{"formula": "F5MgMo", "sg": "C2/c, No. 15", "xc": "RS-DDH", "remark": "not the ground state", "theoretical max. energy gap near E_F [eV]": 5.829, "theoretical occupied-unoccupied gap [eV]": 5.829, "max. atomic spin moment m_s [μ_B]": 2.631}
{"formula": "Al8P6AsSb", "sg": "Amm2", "xc": "HSE", "theoretical max. energy gap near E_F [eV]": 1.532, "theoretical occupied-unoccupied gap [eV]": 1.532}